First-principles data

| crystal | case | theory | remark | mean distance from sulfur in the sixth atomic layer to its bonded host neighbours [Å] |
|---|---|---|---|---|
| bare silicon (001) wafer surface, 2×1 reconstructed | neutral S atom on Si's site, 2.36 nm² cell | r²SCAN+rVV10 | the dopant has lost some of that site's bonds; the reference's carrier lies at the surface, so it depends on that one's depth | 2.33 |